{"compound": "ordered In₀.₅Ga₀.₅As₀.₅Sb₀.₅", "space_group": "#8", "system": "(010) facet, film 10.8 angstroms in thickness", "method": "HSE06", "theoretical lowest direct band-gap energy E_dir [eV]": 1.270}
{"compound": "Nb₂Te₃", "space_group": "#11", "system": "(010) facet, film 5.4 angstroms in thickness", "method": "HSE06", "theoretical lowest direct band-gap energy E_dir [eV]": 0.758}
{"compound": "Sr2AgBi", "space_group": "Fm-3m", "method": "HSE12s", "remark": "doubtful: the gap is so narrow that the bands may be crossed or inverted", "theoretical lowest direct band-gap energy E_dir [eV]": 0.052}
{"compound": "CsGaHg₂Te₄", "space_group": "#23", "system": "(001) facet, film 14.1 angstroms in thickness", "method": "HSEsol", "theoretical lowest direct band-gap energy E_dir [eV]": 2.187}
{"compound": "In₂Te₃", "space_group": "#12", "method": "HSE06+D3", "theoretical lowest direct band-gap energy E_dir [eV]": 1.495, "measured": "In2Te3 (F-43m): smallest direct gap 1.14 eV (298 K)"}
{"compound": "Ag₂BaSe₂SiTe₂", "space_group": "#42", "method": "rMS-RPBEl", "theoretical lowest direct band-gap energy E_dir [eV]": 0.927}
{"compound": "CaWO4", "space_group": "P2/c", "system": "(010) surface, 11.5 Å film", "method": "HSE12+SOC", "theoretical lowest direct band-gap energy E_dir [eV]": 5.841}
{"compound": "P₂Sr₃", "space_group": "#164", "method": "HSE06", "theoretical lowest direct band-gap energy E_dir [eV]": 1.810}
{"compound": "AgAsBaTe₃", "space_group": "#11", "system": "(110) facet, film 7.8 angstroms in thickness", "method": "HSE06", "theoretical lowest direct band-gap energy E_dir [eV]": 1.459}
{"compound": "SrMg2CrN4", "space_group": "Pmn21", "system": "(010) surface, 11.2 Å film", "method": "HISS", "theoretical lowest direct band-gap energy E_dir [eV]": 3.175}
{"compound": "HHgI", "space_group": "#1", "system": "nanosheet, layer count 1", "method": "HSE06+D3", "theoretical lowest direct band-gap energy E_dir [eV]": 2.548}
{"compound": "ordered In₀.₅Al₀.₅S", "space_group": "#5", "system": "(100) facet, film 15.0 angstroms in thickness", "method": "r2SCAN", "remark": "doubtful: this method may have relaxed the cell to another structure than the given one", "theoretical lowest direct band-gap energy E_dir [eV]": 0.728}